Computed values

Task: estimate the transition-state theory on optB88-vdW//r²SCAN+rVV10 result for the reaction SnCl4 → SnCl3* + Cl* on amorphous HfO2 with 6.7 OH per nm² (1.19 nm² cell, gas at 10 Pa) (remark: r2SCAN+rVV10 missed its lab check on sticking probabilities; one patch of a glass that a learned potential made; the product can fall back, so it assumes a further step that takes 1 s).
Answer: log10 of the net rate per site in s⁻¹ at 150 °C, for this reaction in the absence of competing ones -4.8, log10 of the net rate per site in s⁻¹ at 250 °C, for this reaction in the absence of competing ones -4.0, log10 of the net rate per site in s⁻¹ at 350 °C, for this reaction in the absence of competing ones -3.4 and log10 of the net rate per site in s⁻¹ at 450 °C, for this reaction in the absence of competing ones -3.9

Q: What does HSE06 on r²SCAN+rVV10 geometries give for m-Hf0.5Zr0.5O2 (space group P21/c) with substitutional Ta at 3.12% of cation sites and N at 1.56% of anion sites (σ = 0, single SQS configuration, Zr16Hf15TaO63N) (remark: not checked against measurements)?
A: The theoretical VBM–CBM gap (counting any defect levels) is 4.98 eV.

Q: What does optB88-vdW//rev-vdW-DF2 give for CHCCHCCF2 on Al-terminated θ-CuAl2(001) (remark: the same calculation in rev-vdW-DF2 missed its lab check)?
A: The adsorption energy ΔE_ads (exothermic negative) is -3.97 eV and the formation energy relative to CH4(g), HF(g) and H2(g) is 7.07 eV.

Task: estimate the HSE06 hybrid DFT result for substrate-free 1L 2H-MoSe2 with one Bi adatom (remark: such values missed their lab check).
Answer: (0/1+) level relative to the valence band maximum 0.47 eV, (0/1+) level's depth below the conduction band minimum 1.51 eV and ε(+1/0) vs. vacuum -5.26 eV

Q: What does a collision-limit estimate on PBE0-D3(BJ) with Lindemann falloff give for the gas-phase reaction Al(CH3CH(CH2)CH3)2(dmap) → Al(CH3NCH2CH(CH3)O)(CH3CH(CH2)CH3)2 + CH3 (dmap: 1-dimethylamino-2-propoxide) (remark: not checked against measurements)?
A: The lg(k_upper / s⁻¹) at 300 °C, 100 Pa of N2 is -8.0.

Task: estimate the r2SCAN meta-GGA result for N on O's site in a stack of amorphous Al2O3 between TiN(001) electrodes with 5.2 more O per nm² (9.0 Å from the electrode's outer plane at interface 1, in the amorphous Al2O3, at a site bonded to 3 Al, 8.6×10¹³ per cm²) (remark: one site in one model).
Answer: defect charge state with E_F aligned to the electrode Fermi level 0.00 e, electron transfer to the electrode from the defect (QTAIM/Bader), number of electrons 0.00, atoms-in-molecules (AIM) net charge on the nitrogen atom -1.70 e and d_min of the N atom (bond to Al) 1.86 angstrom

Task: estimate the r2SCAN meta-GGA result for an In atom (with a share of the trapped electrons; neighbours O at 2.16, 2.21, 2.29 and 2.62 Å; nearest metal Zn at 3.09 Å; 3.19 Å from the defect) at an O vacancy holding one H (charge -1; as H on metal; the missing O was bonded to 1 In, 1 Ga and 1 Zn; nearest metals Ga at 1.7 Å, Zn at 1.9 Å, Zn at 2.9 Å, In at 3.2 Å and In at 3.6 Å) in amorphous InGaZnO4 of low density (5.24 g/cm³) (remark: a learned potential made the glass; it may ionize in a larger cell; metals trap two of the electrons, and in HSE06 such forms are almost never as stable as charge +1).
Answer: additional s electron count in the atom's sphere compared with its defect-free value 0.21

Task: estimate the r2SCAN meta-GGA result for B33 ZrPt (DFT-r2SCAN optimised structure, a_0 < c_0 < b_0) (remark: the lattice has imaginary phonons at 295 K in one or more functionals).
Answer: v_F (Fermi-surface average) 5.75 ×10⁵ m/s

Task: estimate the scalar-relativistic Hartree-Fock result for an isolated system of one neutral lithium atom and one neutral carbon atom (lowest-energy state found, with respect to the isolated atoms) (remark: not checked against measurements).
Answer: interatomic potential energy U(r) at r = 0.6 Å 37.94 eV, interatomic potential energy U(r) at r = 0.7 Å 24.97 eV, interatomic potential energy U(r) at r = 0.8 Å 17.43 eV, interatomic potential energy U(r) at r = 0.9 Å 12.43 eV, interatomic potential energy U(r) at r = 1 Å 8.804 eV and interatomic potential energy U(r) at r = 1.1 Å 6.128 eV

Q: What does r2SCAN meta-GGA give for a Zn atom (bonded to 4 O; 2.59 Å from the defect) (the lower in shift of 2 such) at interstitial H (charge -1; as a hydroxyl; nearest metals Zn at 2.6 Å, Zn at 2.6 Å, Ga at 2.6 Å, Ga at 2.6 Å and In at 2.9 Å) in amorphous oxide with a metal composition of In:Ga:Zn = 1:1:2 (remark: not checked against measurements; a learned potential made the glass; metals trap two of the electrons, and in HSE06 such forms are almost never as stable as charge +1; includes a lasting rearrangement of the glass; without the cell's charged background, about 0.2 eV higher per unit of positive charge; with the core hole its sign may differ)?
A: The initial-state contribution to the Zn 1s binding energy shift from the average over Zn atoms in the defect-free film is 0.00 eV and the Zn 1s binding energy shift without final-state effects, relative to the same atom in the absence of the defect is 0.10 eV.

Task: estimate the HSE06 hybrid DFT result for a Pt_Si center in β-silicon nitride [P6_3/m, no. 176] (charge -1, spin 1/2, about C1 symmetry, nucleus: Si with 4 N at 1.66 to 1.74 Å, 3.11 Å from the atom with the most spin) (remark: the isotropic part lacks core polarization).
Answer: ²⁹Si isotropic hyperfine coupling constant -5.71 MHz and silicon-29 dipolar hyperfine coupling constant (A∥ − A_iso)/2 -0.91 MHz

Q: What does PBE0-D3(BJ)//ωB97X-D3(BJ) give for gaseous As(CF3)2 (name: bis(trifluoromethyl)arsenic) (remark: not checked against measurements)?
A: The vertical ionization potential is 10.22 eV, the adiabatic ionization potential with rearrangement of the cation is 9.02 eV, the EA_v is 2.25 eV, the adiabatic electron affinity (AEA) is 2.46 eV and the anion vertical detachment energy is 2.68 eV.

Task: estimate the harmonic transition-state theory on optB88-vdW//rev-vdW-DF2 result for the surface reaction C6H6(ads) → cyclo[CCHCHCHCHCH](ads) + H(ads) on Ir(111) (remark: the same calculation in rev-vdW-DF2 missed its lab check on barriers).
Answer: log10 k_fwd (s⁻¹) at 200 °C 1.2, log10 k_fwd (s⁻¹) at 300 °C 3.4, log10 k_fwd (s⁻¹) at 400 °C 5.0, log10 of the reverse rate coefficient in s⁻¹ per surface site at 300 °C, for unit coverages of the reacting species 7.3 and log₁₀ of the surface reaction probability per collision from the gas phase at 300 °C 0.0

Q: What does r²SCAN+rVV10 give for MeOH adsorbed on bare monoclinic ZrO2(-111) (adsorbed without dissociation, 0.75/nm²)?
A: The adsorbate binding energy E_b (more negative = stronger binding) is -1.44 eV.

Task: estimate the rev-vdW-DF2//r²SCAN+rVV10 result for pyridine adsorbed on AlN(0001) slab in which three of every four top aluminum atoms carry NH2 and the fourth carries NH3 (lateral cell area: 1.00 nm²) (remark: not checked against measurements; the polar slab has an unscreened field).
Answer: non-dissociative adsorption energy (negative if bound) -0.44 eV

Q: What does ωB97M(2)//PBE0-D3(BJ) give for the gas-phase reaction SnMe3Et → SnHMe3 + C2H4 (remark: not checked against measurements)?
A: The ΔH‡_298K for a single step is 336.3 kJ/mol.

Q: What does RPBE give for rock salt titanium carbide [Fm-3m, no. 225] (remark: not checked against measurements)?
A: The Fermi surface area (both spin channels included) is 13.0 Å⁻², the v_F (Fermi-surface average) is 6.21 ×10⁵ m/s and the DOS at E_F is 0.145 states/(eV atom).

Task: estimate the r²SCAN ΔSCF on r²SCAN+rVV10 geometries result for a C atom (bonded to H and 2 C, and to Ru of the surface; one of 4 alike) of intact adsorbed benzotriazole on bare Ru(0001) (coverage 0.99 per nm²) (remark: not checked against measurements).
Answer: core-level C 1s binding-energy shift (relative to C bonded to H and 2 C in gaseous benzotriazole, 1.38 and 1.39 Å from its heavy neighbours, after adding the adsorbate-free surface's work function) -1.45 eV, initial-state part of the C 1s shift (relative to C bonded to H and 2 C in gaseous benzotriazole, 1.38 and 1.39 Å from its heavy neighbours, after adding the adsorbate-free surface's work function) 1.23 eV and final-state (screening) part of the C 1s shift (relative to C bonded to H and 2 C in gaseous benzotriazole, 1.38 and 1.39 Å from its heavy neighbours, after adding the adsorbate-free surface's work function) -2.68 eV

Task: estimate the scalar-relativistic ωB97M-V result for an isolated pair of neutral Mo and Tl atoms (lowest electronic state found, spin-unrestricted) (remark: unlike r2SCAN's).
Answer: number of unpaired electrons (n_α − n_β) at r = 1.5 Å 1 and number of unpaired electrons (n_α − n_β) at r = 2 Å 3

Task: estimate the rev-vdW-DF2 result for MoO2Cl2 adsorbed on Zn-precovered Mo(110) with 14.3 Zn atoms per nm² (simulation cell of 1.12 nm² in the surface plane).
Answer: net charge of the adsorbed species by Bader analysis -1.05 e, Δφ on adsorption 0.44 eV and highest harmonic vibrational frequency of the adsorbate 815 cm⁻¹

Task: estimate the r2SCAN meta-GGA result for a-Al2O3/a-InGaZnO4 interface with a nearby oxygen vacancy (z = 1.2 Å into amorphous Al2O3, with z = 0 at interface 1) (remark: one site in one model; shallow levels aren't counted; includes a wider rearrangement of the stack; a lower structure may be missing).
Answer: stable charge state q for any E_F in the a-InGaZnO4 gap 2 e

Q: What does scalar-relativistic r²SCAN give for an isolated pair of neutral Rb and Au atoms (lowest electronic state found, spin-unrestricted)?
A: The number of unpaired electrons (n_α − n_β) at r = 0.9 Å is 0.00, the number of unpaired electrons (n_α − n_β) at r = 1 Å is 0.00, the number of unpaired electrons (n_α − n_β) at r = 1.1 Å is 0.00, the number of unpaired electrons (n_α − n_β) at r = 1.2 Å is 0.00, the number of unpaired electrons (n_α − n_β) at r = 1.3 Å is 0.00 and the number of unpaired electrons (n_α − n_β) at r = 1.4 Å is 0.00.

Q: What does r2SCAN meta-GGA give for Ru at the Rh(111)/TiN(111) coincidence interface with Ti-terminated TiN (1.00 nm² of interface per solute atom, surface cell ratio 16:13, relative rotation 13.9°, residual TiN strain -0.4% / -0.4%) (remark: this method missed its lab check; an idealized interface, with no sites tried inside the TiN; the conductor would break within itself first)?
A: The Rice-Wang change in cleavage work per impurity atom (negative when embrittling), impurity left on the TiN side of the cleaved interface is 0.13 eV and the change in work of separation per unit area, solute on the TiN fracture surface is 0.02 J/m2.

Task: estimate the B2GP-PLYP-D3(BJ)//ωB97X-D3(BJ) result for the gas-phase dissociative electron attachment e⁻ + Mo(MeCp)(CO)2(NO) → Mo(MeCp)(CO)2⁻ + NO (remark: not checked against measurements).
Answer: thermodynamic threshold energy at 0 K 2.16 eV

Q: What does DFT (PBEsol) give for the band of the bend of SiH bonded to three Si (6 modes per cell) at the reacting site before the step SiH2Cl* → SiH* + HCl(g) (at two bonded surface atoms (Si-SiH2Cl and Si-H)) on Si(110) surface with all other sites capped by H (lateral cell size 1.3 nm²) (remark: not checked against measurements)?
A: The surface-normal component of the infrared intensity per cell is 2.8 km/mol.

Task: estimate the scalar-relativistic r²SCAN result for an isolated system of one neutral titanium atom and one neutral xenon atom (lowest-energy state found, with respect to the isolated atoms) (remark: not checked against measurements; r2SCAN's free Ti atom has a configuration that isn't the lowest in CCSD(T)).
Answer: interatomic potential energy U(r) at r = 2.8 Å 0.121 eV and interatomic potential energy U(r) at r = 3 Å 0.012 eV

Q: What does HSE06-D3(BJ)//r²SCAN+rVV10 give for the reaction O-H* + Mo(C6H6)2 → O-Mo(C6H6)(C6H6·H)* at a full inhibitor layer of bis(dimethylamino)dimethylsilane (bound by SiMe2(NMe2)2 + H* → SiC4H12N* + C2H7N; 2.1 per nm²), less one molecule per cell, on amorphous SiO2 with 4.1 OH per 100 Å² of surface (lateral cell area: 1.45 nm²) (remark: not checked against measurements; a spectator ligand has slipped on or left its metal; one patch of a glass that a learned potential made; the reference layer relaxed to a lower form; the slab has a lower form)?
A: The activation energy from the adsorbed state is 2.16 eV.

Task: estimate the rev-vdW-DF2//r²SCAN+rVV10 result for the reaction SiH2* → Si* + H2(g) (elimination from an adsorbed fragment; the group's H leaves with one of its own H atoms) bridging the two atoms of one dimer (Ge and Ge) on otherwise H-passivated Ge(001)-2×1 surface (2.56 nm² slab cell) (remark: not checked against measurements; a higher saddle may lie on the way; the saddle covers only part of the step).
Answer: activation energy E_a 1.62 eV and reverse activation energy from the adsorbed products 0.51 eV

Task: estimate the ωB97M-V//r²SCAN+rVV10 result for the reaction Sr(Me2amd)2* → Sr vacancy + Sr(Me2amd)2(g) (Me2amd = N,N'-dimethylacetamidinate) at a top Sr atom (originally bonded to 7 F) on (111) facet of SrF2 (lateral cell area of 1.29 nm²) (remark: not checked against measurements).
Answer: energy to desorb the etch product 5.04 eV

Q: What does RPBE ΔSCF on r²SCAN+rVV10 geometries give for a Ga atom (bonded to 3 C, and to Si and Ti of the surface) of intact adsorbed GaMe3 on clean C54 TiSi2(001) surface (at a coverage of 0.64/nm²) (remark: its lab check passed, but had no case like this; the thin slab distorts; the surface is metastable, as it has a lower form; its calibration, in a metal, may not carry over; at best metastable, as a reacted form is lower)?
A: The Ga 2p3/2 core-level binding energy relative to E_F (calibrated against one experimental peak) is 1116.25 eV.

Task: estimate the ωB97M-V//ωB97X-D3(BJ) result for gaseous Zr(NEt2)2 (name: bis(diethylamido)zirconium) (remark: a ground state's spin is unsure; spin-contaminated).
Answer: E_el(S = 1) − E_el(S = 0) 0.14 eV

Task: estimate the r²SCAN + a Boltzmann size-effect model result for YCo2B2 [I4/mmm] ((110) top surface, current along [1-10], single crystal with fully diffuse surfaces) (remark: not checked against measurements; its bulk resistivity comes from a calculation that missed its lab check).
Answer: film resistivity ρ at t = 5 nm, T = 295 K 37.0 μΩ-cm, film resistivity ρ at t = 10 nm, T = 295 K 25.6 μΩ-cm and film resistivity ρ at t = 20 nm, T = 295 K 19.6 μΩ-cm